Simulation summary

With RPBE//rev-vdW-DF2, we obtain for the reaction SiCl2N(C(CH3)(NCH3))(CH3)* → Me-amd* + SiCl2* on Si-terminated IrSi(011) (axes b < a < c) (Me-amd: N,N'-dimethylacetamidinate) (remark: not checked against measurements) a reaction energy (each species adsorbed separately) of -0.52 eV.

Calculations on the reaction OH* → O* + H* (decomposition of an adsorbed fragment; the group's H moves to a surface N atom that is three or more bonds from its site, and its O atom bonds to a surface Ga atom that is two bonds from its site) at two bonded surface atoms (Ga-OH and N-H) on otherwise clean GaN(11-20) (1.14 nm² cell) with RPBE//r2SCAN+rVV10 (remark: not checked against measurements) yield a reaction energy of 1.26 eV.